{"compound": "InGaZnO4", "space_group": "P2/m", "system": "Se on O's site, with its cations ordered, on the O site with 2 Ga + 2 Zn neighbours at a mean 2.03 Å, net spin 1 μB at charge +1 and 0 μB at charge 0, in a metastable form at charge 0", "method": "r²SCAN", "remark": "one charge is never the lowest (negative U); such values missed their lab check", "emission FWHM at 0 K for electron capture in charge state +1 [eV]": 0.40}
{"compound": "monoclinic HfO2", "space_group": "P21/c", "system": "interstitial Ru, net spin 1 μB at charge +1 and 0 μB at charge 0", "method": "HISS", "remark": "the host also self-traps holes; such values missed their lab check", "full width at half maximum of the emission band at 0 K for hole capture at charge 0 [eV]": 0.49}
{"compound": "α-Ge", "system": "Pt_Ge center, net magnetization 0 μB (q = 0), 1 μB (q = -1)", "method": "DD-r²SCAN", "remark": "the spin is unsure; such values missed their lab check", "emission FWHM at 0 K for electron capture in charge state 0 [eV]": 0.04}
{"compound": "β-Si3N4", "system": "C_i center, N↑ − N↓ equivalent to 1 μB at q = +3 and 0 μB at q = +2, higher-lying local minimum at q = +2", "method": "HSE06", "remark": "such values missed their lab check", "emission FWHM at 0 K for electron capture in charge state +3 [eV]": 0.75}